First-principles data

When ordered In0.625Ga0.125Al0.25P0.75Sb0.25 (Pm) is calculated with r²SCAN, the formation enthalpy is -0.3 eV per atom.

When ordered FeS0.5Se0.5 (P-6m2) is calculated with MACE-MPA-0 (machine-learned potential), the formation enthalpy is -0.1 eV per atom.

When Mn6AgZnN2 (P4/mmm) is calculated with MACE-MPA-0 (machine-learned potential), the formation enthalpy is -0.2 eV per atom.

When CdVO3 (Cmcm) (relaxed from Cmcm) is calculated with PBEsol, the formation enthalpy is -1.9 eV per atom.

We ran r²SCAN on TaOTe (Cmmm) and found that its formation enthalpy is -1.3 eV per atom.

We ran PBE on In4Al2P3As3 (Pmm2) (remark: doubtful: it includes the strain energy of another functional's geometry) and found that its formation enthalpy is -0.3 eV per atom.

We ran PBEsol on CaMgPt3O8 (R3m) (remark: doubtful: it includes the strain energy of another functional's geometry) and found that its formation enthalpy is -1.4 eV per atom.

When ordered Cd0.5Zn0.5S0.5Se0.5 (P3m1) is calculated with MACE-MPA-0 (machine-learned potential), the formation enthalpy is -0.6 eV per atom.

In the lab, InAsO4 (phase not stated) shows a formation enthalpy of -233.8 kcal/mol (298 K). We ran PBE on indium(III) arsenate (P3_121) (remark: doubtful: it includes the strain energy of another functional's geometry) and found that its formation enthalpy is -1.2 eV per atom.

When BAl3As4 (Amm2) (Imm2-type ordering) is calculated with PBEsol, the formation enthalpy is -0.2 eV per atom.

We ran SevenNet-0 (machine-learned potential) on ordered Cd0.5Zn0.5Se0.5Te0.5 (Ima2) and found that its formation enthalpy is -0.6 eV per atom.

We ran optB88-vdW on Pd3Co3Si2Ge (Pm) (remark: doubtful: it includes the strain energy of another functional's geometry) and found that its formation enthalpy is -0.3 eV per atom.

When FeNi2 (Cmmm) is calculated with AM05, the formation enthalpy is -0.1 eV per atom.

We ran PBE on SnPbSi6 (R3m) and found that its formation enthalpy is 0.2 eV per atom.

We ran PBEsol on LiCu3 (I4/mmm) and found that its formation enthalpy is 0.0 eV per atom.

Measurements on ZrC (B1, Fm-3m) find a formation enthalpy of -196.6 kJ/mol (298 K). When ZrC (P-6m2) is calculated with r²SCAN+rVV10, the formation enthalpy is -0.3 eV per atom.

We ran PET-OMAD-S (machine-learned potential) on PdCu7 (Pmm2) and found that its formation enthalpy is 0.0 eV per atom.

We ran r²SCAN on Ti4Ir7Co (C2/m) (remark: doubtful: it includes the strain energy of another functional's geometry) and found that its formation enthalpy is -0.4 eV per atom.

When Ba2SnTiO6 (Pmm2) is calculated with r²SCAN (remark: doubtful: it includes the strain energy of another functional's geometry), the formation enthalpy is -2.9 eV per atom.

When ordered Ta0.5Nb0.5P (Pmm2) is calculated with MACE-MPA-0 (machine-learned potential), the formation enthalpy is -0.9 eV per atom.

When WC (hexagonal, P-6m2) is measured, the formation enthalpy is -9.1 kcal/mol. We ran PBE on tungsten monocarbide (Cmcm) (remark: doubtful: it includes the strain energy of another functional's geometry) and found that its formation enthalpy is 0.3 eV per atom.

We ran optB88-vdW on In2Al3N2As3 (R3m) and found that its formation enthalpy is -0.3 eV per atom.

When Li7Au2N3 (R-3m) is calculated with LDA, the formation enthalpy is -0.4 eV per atom.

When In6Se7 (P21/m) is calculated with r²SCAN, the formation enthalpy is -0.6 eV per atom.

When Sc2Al3BN6 (P3m1) is calculated with MACE-MPA-0 (machine-learned potential), the formation enthalpy is -1.2 eV per atom.

When ordered Sn0.25Ge0.75Te (Cmmm) is calculated with SCAN (remark: doubtful: it includes the strain energy of another functional's geometry), the formation enthalpy is -0.1 eV per atom.

When Pb8S3Se5 (Pm) is calculated with LDA (remark: doubtful: it includes the strain energy of another functional's geometry), the formation enthalpy is -0.5 eV per atom.

When ordered Ba0.5Sr0.5PbO3 (Pmma) (ordered, space group Pmma, 67% unlike pairs) is calculated with LDA, the formation enthalpy is -2.1 eV per atom.

When YInAlN3 (C2/m) is calculated with PET-OMAD-S (machine-learned potential), the formation enthalpy is -0.8 eV per atom.

When ordered AuIn0.5Ga0.5O2 (C2/m) is calculated with MACE-MPA-0 (machine-learned potential), the formation enthalpy is -1.2 eV per atom.

When Fe3Pd2 (I4/mmm) is calculated with PET-OMat-S (machine-learned potential), the formation enthalpy is 0.0 eV per atom.

When MnFeSn4 (I422) is calculated with PBE, the formation enthalpy is 0.0 eV per atom.